Simulation summary

crystal  space group  case  method  remark  result
Sr2Fe2OSe2F2  I4/mmm  interstitial Be  r2SCAN  with the framework broken  binding energy of one added Be atom -1.01 eV
ordered Hg0.5Cd0.5Te  R3m  interstitial Be  r2SCAN+rVV10  with the framework broken  binding energy of one added Be atom -0.99 eV
HfMoC2  R3m  interstitial Be  r2SCAN  -  binding energy of one added Be atom -1.35 eV; volume that one added Be atom takes up 5.2 Å³; change of the cell's net moment with one Be atom added 0.00 μB
monoclinic Co4Al13  C2/m  interstitial Be  r2SCAN  -  binding energy of one added Be atom -1.09 eV; volume that one added Be atom takes up 5.1 Å³; change of the cell's net moment with one Be atom added 0.00 μB
ordered TiGe0.25Si0.75  P21/m  interstitial Be  r2SCAN  -  binding energy of one added Be atom -1.92 eV; volume that one added Be atom takes up 8.0 Å³; change of the cell's net moment with one Be atom added 0.00 μB
TiTa2C2  C2/c  interstitial Be  r2SCAN  -  binding energy of one added Be atom -0.65 eV; volume that one added Be atom takes up 6.9 Å³; change of the cell's net moment with one Be atom added 0.00 μB
Nb10C7  C2/m  interstitial Be  r2SCAN  -  binding energy of one added Be atom -0.34 eV; volume that one added Be atom takes up 4.8 Å³; change of the cell's net moment with one Be atom added 0.00 μB
ZrTiN  Pmmn  interstitial Be  r2SCAN  -  binding energy of one added Be atom -1.05 eV; volume that one added Be atom takes up 9.8 Å³; change of the cell's net moment with one Be atom added 0.00 μB
Co13Pt3  P-6m2  interstitial Be  r2SCAN  -  binding energy of one added Be atom -1.01 eV; volume that one added Be atom takes up 9.7 Å³; change of the cell's net moment with one Be atom added -0.58 μB
Nb3Ge2  P4/mbm  interstitial Be  r2SCAN  -  binding energy of one added Be atom -1.29 eV; volume that one added Be atom takes up 7.8 Å³; change of the cell's net moment with one Be atom added 0.00 μB
Ta2Al4C5  R-3m  interstitial Be  r2SCAN  -  binding energy of one added Be atom 0.29 eV; volume that one added Be atom takes up 3.8 Å³; change of the cell's net moment with one Be atom added 0.00 μB
Pd7In  I4/mmm  interstitial Be  revTPSS  -  binding energy of one added Be atom 0.40 eV; volume that one added Be atom takes up 10.7 Å³; change of the cell's net moment with one Be atom added 0.00 μB
Zr8C4O3  C2/m  interstitial Be  r2SCAN  -  binding energy of one added Be atom -0.93 eV; volume that one added Be atom takes up 6.6 Å³; change of the cell's net moment with one Be atom added 0.00 μB
Ta6CN2  P-31m  interstitial Be  r2SCAN  -  binding energy of one added Be atom -1.82 eV; volume that one added Be atom takes up 6.6 Å³; change of the cell's net moment with one Be atom added 0.00 μB
CaNiVO(PO4)2  Pnma  interstitial Be  r2SCAN+U  -  binding energy of one added Be atom 2.07 eV; volume that one added Be atom takes up 5.2 Å³; change of the cell's net moment with one Be atom added 2 μB
Sc2GeN  P63/mmc  interstitial Be  PBEsol  -  binding energy of one added Be atom -0.56 eV; volume that one added Be atom takes up 5.8 Å³; change of the cell's net moment with one Be atom added 0.00 μB